r2SCAN run on beryllium monosulfide (P63mc), (11-20) slab, top layer BeS, then BeS finished: surface relaxation Δz of the outer Be atoms (relative to the slab center, outward positive) = -0.38 Å, surface relaxation Δz of the outer S atoms (relative to the slab center, outward positive) = 0.08 Å
r2SCAN run on ScAu3 (Pmmn), (010) surface, ending in half a plane of ScAu over 2 Au finished: surface relaxation Δz of the outer Sc atoms (relative to the slab center, outward positive) = -0.28 Å, surface relaxation Δz of the outer Au atoms (relative to the slab center, outward positive) = -0.12 Å
r2SCAN run on Zn2Ge3O8 (P4332), (210) slab, top layer O (out of 4 O), then O, a half layer of Zn, Ge2O3, 3 O (out of 4 O) and 2 Zn finished: surface relaxation Δz of the outer O atoms (relative to the slab center, outward positive) = 0.12 Å
r2SCAN run on Bi3IrO7 (Cmcm), (110) slab, top layer a half layer of Bi, then Bi finished: surface relaxation Δz of the outer Bi atoms (relative to the slab center, outward positive) = -0.36 Å